Calculated properties

Calculations on a Pt-for-Ti substitution in tetragonal SrTiO$_{3}$ (space group I4/mcm) (charge -1, spin 1/2, about C1 symmetry, nucleus: Ti with 6 O at 1.81 to 2.06 Å, 3.94 Å from the atom with the most spin) with r2SCAN on HSE06 geometries (remark: not checked against measurements; some of the distortion may be the host's own) yield an e²qQ/h of ⁴⁷Ti of -32.1 MHz. Calculations on the protolytic elimination of HCl from SiHCl$_{2}$OCH$_{3}$ + CH$_{3}$OH to form SiHCl(OCH$_{3}$)$_{2}$ in the gas phase with transition-state theory with Eckart tunneling on ωB97M-V//ωB97X-D3(BJ) (remark: this method missed its lab check on rates; part of the path wasn't followed, so the barrier may be higher) yield a log10 of the reaction efficiency k/k$_{coll}$ at 100 °C in the high-pressure limit of -12.2, a log10 of the reaction efficiency k/k$_{coll}$ at 200 °C in the high-pressure limit of -10.8, a log10 of the reaction efficiency k/k$_{coll}$ at 300 °C in the high-pressure limit of -9.9 and a log10 of the reaction efficiency k/k$_{coll}$ at 400 °C in the high-pressure limit of -9.2. Calculations on the band of the O-H stretch of OH bonded to two Hf (3 modes per cell) at the reacting site before the step O-H* + O-Hf(OH)3* → (O)2Hf(OH)2* + H2O (earlier: HfCl4 binds at O-H and loses Cl as HCl, then H2O replaces the grafted group's Cl with OH, releasing HCl (three times)) on hydroxylated (-111) surface of monoclinic HfO$_{2}$ with 2.3 terminal OH/nm² and 2.3 bridging OH/nm² (cell covering 1.3 square nanometres) with rev-vdW-DF2 (remark: not checked against measurements) yield an IR intensity per cell from the dynamic dipole normal to the surface of 4.7 km/mol. Calculations on the band of the symmetric C-H stretch of CH3 bonded to C (mixed with the antisymmetric C-H stretch of CH2 bonded to C and N; one mode per cell) at the reacting site after the step (O)2Hf(NEtMe)2* + H2O → (O)2Hf(NEtMe)(OH)* + HNEtMe (earlier: Hf(NEtMe)4 binds at O-H and loses NEtMe as HNEtMe, then the grafted group loses NEtMe as HNEtMe to another O-H) on amorphous SiO2 with 4.1 OH per nm² (1.5 nm² cell) with rev-vdW-DF2 (remark: such values missed their lab check in r2SCAN+rVV10; one small patch, and a learned potential made the glass; the product may have lower forms) yield a vibrational frequency in the harmonic approximation of 2942 cm^-1. Calculations on AuSn (space group P6$_{3}$/mmc) (NiAs prototype, fully relaxed shear in the (0001)[2-1-10] slip system) with r²SCAN yield a stored elastic energy under 1.4% shear deformation of 0.4 meV/atom, a stored elastic energy under 3.5% shear deformation of 2.4 meV/atom, a stored elastic energy under 7% shear deformation of 9.2 meV/atom, a stored elastic energy under 10.5% shear deformation of 20.1 meV/atom and a stored elastic energy under 14% shear deformation of 34.8 meV/atom. Calculations on the reaction Ir(MeCp)(cod)* → Ir(MeCp)* + cod* on Ir(111) precovered with 5.0 O per nm² (1.61 nm² cell, cod: 1,5-cyclooctadiene) with rev-vdW-DF2 (remark: this method missed its lab check on clean surfaces' barriers; the barrier may be too high, as the path starts above the reactants' lowest state; DFT didn't follow the whole path; the clean surface's value is doubtful) yield a coverage-induced shift of the transition-state energy from its clean-surface value, both relative to the gas phase of 0.38 eV. Calculations on the gas-phase reaction Zn(C2H5)2 → Zn(C2H5) + C2H5 with r2SCAN+rVV10//PBE0-D3(BJ) (remark: not checked against measurements) yield an enthalpy change for the reaction at 298 K of 252.2 kJ mol⁻¹. Calculations on ScAl (space group Pm-3m) with PBEsol on rescaled r2SCAN geometries (remark: not checked against measurements) yield a ballistic conductance per cross-sectional area of the bulk crystal for [10-1] transport at 300 K of 0.381 ×10¹⁵ S/m². Calculations on the gas-phase protonolysis Al(CH$_{3}$CH(CH$_{3}$)O)(CH$_{3}$)(NH$_{2}$) + NH$_{3}$ → Al(CH$_{3}$CH(CH$_{3}$)O)(NH$_{2}$)$_{2}$ + CH$_{4}$ with CCSD(T)//ωB97X-D3(BJ) (remark: the same calculation in ωB97M-V missed its lab check on activation energies) yield a singlet TS enthalpy relative to isolated reactants (T = 298 K) of 42.3 kJ mol⁻¹. With DD-PBE0 on HSE06 geometries, we obtain for F on O's site next to Ge on Zr's site in monoclinic ZrO2 (space group P21/c) (charge 0, spin 1/2, on the O site with 3 Zr at a mean 2.09 Å, about C1 symmetry, nucleus: Ge with 4 O at 1.83 to 2.23 Å, part of the defect and with the most spin) (remark: this charge is never the stable one; the isotropic part lacks core polarization) an isotropic ⁷³Ge hyperfine constant of -1108 MHz and an anisotropic ⁷³Ge hyperfine coupling constant b (A∥ = a + 2b) of -13.7 MHz. With PBEsol (partly with r2SCAN force constants) + T-matrix, we obtain for an interstitial F atom in cubic BN (charge state -1) (remark: not checked against measurements; the defect's scattering is probably a little low; a charged defect's resonance can depend on the cell's size) a lowest resonance frequency of phonon scattering from scattering phase shifts, sharp and broad resonances alike of 8.3 THz. Calculations on the 4H polytype of SiC (P6₃mc) with thallium substituted for 6.25% of its carbon atoms (3.0×10²¹ dopants per cm³) (ordered neutral h-site dopants, 4 Si neighbors, undoped-host lattice (r2SCAN), site sym. 3m, w/o SOC) with r²SCAN (remark: not checked against measurements; the structure may be peculiar to so small a cell; another form is close in energy, and other methods may prefer it; one dopant per cell can't show mixed charge states) yield a number of mobile carriers per dopant in the bands of the host of 0.00. Calculations on an In atom (neighbours O at 2.11, 2.14, 2.15, 2.17 and 2.21 Å; nearest metal In at 3.14 Å; 5.03 Å from the defect) at an O vacancy holding one H (charge 0; as H on metal; the missing O was bonded to 1 In and 3 Zn; nearest metals Zn at 2.0 Å, Zn at 2.0 Å, In at 2.2 Å, Zn at 2.8 Å and In at 3.0 Å) in amorphous In-Ga-Zn-O (In:Ga:Zn = 3:1:1) with LAK on r2SCAN geometries (remark: a learned potential made the glass; it may ionize in a larger cell; this form is never the stable one in HSE06) yield a s-projected atomic spin population (PAW sphere) of 0.004 electrons, an atomic p spin population (PAW sphere) of 0.002 electrons and a d spin density integrated over the atom's PAW sphere of 0.001 electrons. With rev-vdW-DF2, we obtain for Rh(acac)3* → Rh(acac)2* + acac* on B-precovered Rh(111) (23.5 B/nm²) (1.57 nm² cell, acac: acetylacetonate) (remark: this method missed its lab check on clean surfaces' barriers; the surface itself rearranges; the layer has a lower arrangement that the search missed; the search may have missed a lower arrangement of the layer; DFT didn't follow the whole path) an intrinsic activation energy of the surface step, from the adsorbed reactant of 0.94 eV. Calculations on the reaction SiH2Cl2(g) → SiH2Cl* + Cl* (dissociative adsorption) at the two atoms of one dimer (bare Si and bare Si) on otherwise H-covered 3C-SiC(001)-2×1 (1.52 nm² cell) with HSE06-D3(BJ)//r2SCAN+rVV10 (remark: not checked against measurements) yield a ΔE$_{ads}$ before reaction (negative if bound) of -0.77 eV and a reaction energy ΔE, separated reactants → product of -3.36 eV. Calculations on the gas-phase dissociative electron attachment e⁻ + GeHEt3 → GeHEt2 + C2H5⁻ with CCSD(T)//ωB97X-D3(BJ) (remark: not checked against measurements) yield a 0 K thermochemical limit for the reaction of 3.52 eV. Calculations on a Ga atom (bonded to 4 O; to 5 O without the defect; 3.45 Å from the defect) at an O vacancy with two H 4.0 and 5.8 Å away (charge +2; as one H on metal and a hydroxyl; the missing O was bonded to 3 Ga; the metals nearest to the vacant site are Ga at 2.1 Å, Ga at 2.2 Å, Ga at 2.6 Å, Ga at 2.8 Å and Ga at 3.0 Å) in non-crystalline In-Ga oxide of metal composition In:Ga = 1:5 with r²SCAN (remark: such values missed their lab check; a learned potential made the glass; includes a lasting rearrangement of the glass) yield a ⁷¹Ga quadrupolar coupling constant C_Q of -19.7 MHz and a quadrupolar asymmetry of 0.76. With r²SCAN, we obtain for an In atom (bonded to 6 O; 3.55 Å from the defect) at an O vacancy with one H 3.9 Å away (charge -1; as H on metal; the missing O was bonded to 1 In and 2 Ga; the metals nearest to the vacant site are In at 1.4 Å, Ga at 1.7 Å, Zn at 2.2 Å, Ga at 2.8 Å and Zn at 3.6 Å) in amorphous In-Ga-Zn oxide (In:Ga:Zn = 1:2:1) (remark: such values missed their lab check, which had only other elements; a learned potential made the glass; metals trap two of the electrons, and in HSE06 such forms are almost never as stable as charge +1) a ¹¹⁵In quadrupole coupling C_Q (eQV_zz/h) of 240 MHz and a quadrupolar asymmetry of 0.76. With GGA-PBEsol, we obtain for a single hydrogen atom on the (211) face of molybdenum (remark: not checked against measurements) an adsorption energy referenced to the isolated gas-phase atom (negative if bound) of -3.209 eV. Calculations on Bi_6 on clean RuO$_{2}$(110) (most stable structure located, not reacted with the substrate) with r2SCAN+rVV10 (remark: this method missed its lab check; a larger cell may hold a lower, longer shape; the slab's magnetism may be an artefact) yield an energy gain per atom on clustering of isolated adatoms (positive if clustering is favourable) of 0.46 eV, a single-atom removal energy, referenced to an isolated adatom on the surface of 0.56 eV, a cluster binding energy per atom with respect to atoms in vacuum (> 0 if bound) of 2.91 eV, a reaction energy for dissociation into adsorbed fragments of 4 and 2 atoms of 0.06 eV and a reaction energy for dissociation into adsorbed fragments of 3 and 3 atoms of 0.29 eV. Calculations on AlI2(iPr-amd) adsorbed on Al-terminated Ni$_{2}$Al$_{3}$(10-11) (iPr-amd: N,N'-diisopropylacetamidinate) with optB88-vdW//rev-vdW-DF2 (remark: the same calculation in rev-vdW-DF2 missed its lab check; some starts fell apart, so it may be short-lived) yield an adsorption energy (negative values indicate binding) of -2.32 eV and a formation energy referenced to solid Al and gas-phase CH$_{4}$, NH$_{3}$, HI and H$_{2}$ of 0.58 eV. With r²SCAN, we obtain for volume diffusion of N in fcc Cu (remark: this method missed its lab check) a total activation energy for diffusion of 1.08 eV. Calculations on the C-Hf pair (C$_{O}$–Hf$_{Al}$) in α-Al$_{2}$O$_{3}$ (space group R-3c) (charge 0, spin 1/2, about C1 symmetry, nucleus: O with 4 Al at 1.85 to 2.01 Å, 2.67 Å from the atom with the most spin) with DD-PBE0 on HSE06 geometries yield an isotropic ¹⁷O hyperfine constant A$_{iso}$ of -13.1 MHz, an anisotropic ¹⁷O hyperfine coupling constant b (A∥ = a + 2b) of -4.81 MHz, an eQV_zz/h at the ¹⁷O nucleus of 2.89 MHz and a spin density integrated over the atom's Voronoi cell of 0.029 electrons. With DD-r2SCAN, we obtain for Fe on Ti's site in anatase TiO2 (space group I41/amd) (net spin 4 μB at charge +2 and 3 μB at charge +1) (remark: the same atoms are lower as another defect; the spin is unsure) a mass-weighted lattice relaxation ΔQ between the +2 and +1 charge states of 2.20 amu^½ Å and a maximum atomic displacement between charge states +2 and +1 of 0.22 Å. With r2SCAN+rVV10, we obtain for the etch step Cl2(g) → Cl (held as an anion, near the surface but with no covalent bond to it) + Cl (on the site's neighbour Si and the site's own Si), with the surface's Si-Si (the named bond) parted (the first reaction of Cl2 near the Si-Si back bond of (*Ge)(*Si)SiCl2; once the site has reacted with 1 Cl2; Ge in place of one of the site's Si neighbours) on Cl-Si(100) surface (2×1, 1 Cl on each dimer atom) (computational cell spanning 1.18 nm² in the surface plane) (remark: includes the strain of a crowded layer) a ZPE correction to the activation energy from the adsorbed state of -0.01 eV, a ΔZPE (separated reactants → TS) of 0.00 eV, a ΔE$_{ZPE}$ of adsorption into the pre-reaction state of 0.01 eV and a ZPE correction to the reaction energy (separated reactants → product) of 0.03 eV. With PBEsol ΔSCF on r2SCAN+rVV10 geometries, we obtain for an N atom (bonded to 2 C and Sn; N-C 1.44 to 1.45 Å, N-Sn 2.03 Å; one of 2 alike) of intact adsorbed Sn(NMe2)4 on pristine TiN(100) (adsorbate coverage of 0.86 per nm²) (remark: not checked against measurements; at best metastable, as a reacted form is lower; the hole is probably overscreened in this small cell) a N 1s BE shift vs. N bonded to 2 C and Sn in Sn(NMe2)4(g) (WF of adsorbate-free surface added) of -1.45 eV. Calculations on an O atom (bonded to 3 Ga at 1.85 to 1.98 Å) in amorphous In-Ga-Zn-O (In:Ga:Zn = 1:4:1) (undefected host, quenched structure no. 3) with r²SCAN (remark: such values missed their lab check; a learned potential made the glass) yield a nuclear quadrupole coupling constant C_Q of ¹⁷O of 4.95 MHz and a quadrupolar asymmetry of 0.14. With rev-vdW-DF2//r2SCAN+rVV10, we obtain for the ligand transfer O* + SOCl2 → O-SOCl* + Cl*, which hands Cl to a top Cu atom (originally bonded to 1 O) on bare Cu2O(111) (1.24 nm² cell) (remark: not checked against measurements; includes a rearrangement of the surface) a ΔE$_{rxn}$ (separated reactants → product) of -2.42 eV. Calculations on the Ga-N pair (Ga$_{Hf}$–N$_{O}$) in ordered Hf$_{0.5}$Zr$_{0.5}$O$_{2}$ (space group Pc) (polar orthorhombic phase, Hf and Zr in alternate (001) planes, charge +1, spin 1/2, on the O site with 2 Hf and 1 Zr at a mean 2.11 Å, about C1 symmetry, nucleus: Zr with 7 O at 2.04 to 2.31 Å, 3.08 Å from the atom with the most spin) with HSE (remark: the isotropic part lacks core polarization) yield a Zr-91 spin-dipolar hyperfine constant A$_{dip}$ (A∥ = A$_{iso}$ + 2A_dip) of -2.75 MHz. With ωB97M-V/SMD//B3LYP-D4, we obtain for the aqueous cleavage of the Si-N bond of Si(CH3)(NH2)2-NHSiH3 (a cluster model of SiCN) by OH⁻ with N(CH3)4⁺ (3 further explicit waters, etchant at 1 mol/L, its parts already together, associative path) (remark: this method missed its lab check; ωB97M-V's Si-N barriers are far below those from measured etch rates) a gas-phase electronic energy term in the Gibbs free energy barrier ΔG‡ at 25 °C of -10.4 kJ mol⁻¹, a continuum solvation contribution to ΔG‡ at 25 °C of 7.5 kJ mol⁻¹, a ZPE contribution to ΔG‡ at 25 °C of 15.2 kJ mol⁻¹, a thermal enthalpy term in the activation free energy at 25 °C of -3.8 kJ mol⁻¹ and a −TΔS contribution to ΔG‡ at 25 °C of 62.7 kJ mol⁻¹. Calculations on Y/Ta co-substituted HfO$_{2}$ (monoclinic, P21/c) with cation fractions of 6.25% and 6.25%, respectively (ε$_{xx}$ = ε$_{yy}$ = -2% referred to the polar phase's (001) plane, this phase's own lowest-energy orientation, one SQS realization, Hf$_{28}$Y$_{2}$Ta$_{2}$O$_{64}$) with r2SCAN+rVV10 yield a mean of the two in-plane normal stresses (positive in tension) of -9.9 GPa. With PBEsol at r2SCAN's lattice, we obtain for Si on Ga's site next to Zn on Ga's site in wurtzite GaN (space group P63mc) (charge 0, C1 symmetry, local vibrational mode: the 2nd highest of 8, mainly a stretch of N-Si) (remark: may lie within the host's longitudinal optical band) a vibrational frequency in the harmonic approximation of 751 cm^-1.